1. MgLaPt2Al2 (P-3m1): DFT-HSE06 theoretical electronic band gap 0.00 eV
2. NaBrCl2 (P63/mmc): DFT-r2SCAN theoretical direct gap Eg,dir 2.177 eV
3. Ba3SnO (Pm-3m), lattice fixed to that of Sr3SnO: DFT (LDA) (remark: without LO-TO splitting) top zone-centre optical mode 266 1/cm
4. HfAuZnIn (F-43m): DFT (LDA) (remark: doubtful) average band velocity magnitude at EF 4.639 10⁵ m/s
5. KRb3Pt2H4 (P-4m2): HSE06+BSE binding energy E_bind of the lowest momentum-direct exciton 1.319 eV, lowest bright exciton energy 1.781 eV
6. Cs2TiBr6 (Fm-3m): DFT (LDA) (remark: doubtful: it includes the strain energy of another functional's geometry) E_f -1.83 eV per atom [expt.: formation enthalpy = -1553 kJ/mol]
7. HfGeN2O (I4mm): DFT-PBEsol average volume per atom 15.2 Å3/atom
8. chalcopyrite BeSiAs2: DFT-PBEsol single-crystal elastic constant C33 140.8 GPa, single-crystal elastic constant C44 71.43 GPa, νH 0.213, longitudinal sound speed in the polycrystalline material 6.226 km/s, speed of sound (shear waves, polycrystal) 3.760 km/s, elastic-constant Debye temperature TD 465.2 K
9. CsGeSbI6 (P312): DFT-HSE06 theoretical electronic band gap 3.02 eV
10. NaGeAs (R3m): HSEsol theoretical electronic band gap 0.71 eV
11. Ba2NF (R-3m), at p = 6 GPa: GW (G₀W₀@PBE) theoretical electronic band gap 1.59 eV
12. MgYZr2C (P4/mmm): DFT-r2SCAN mean density of states in a window of roughly ±0.2 eV centred on EF 0.575 states/eV per atom, directionally averaged bare plasma frequency 3.261 eV, intraband plasma energy for polarisation parallel to the basal plane 3.297 eV, Drude plasma energy ħω_p along the c axis 3.187 eV, (ρλ)_avg over directions 19.04 10⁻¹⁶ Ω m², basal-plane resistivity scaling figure of merit (ρ0λ) 18.65 10⁻¹⁶ Ω m²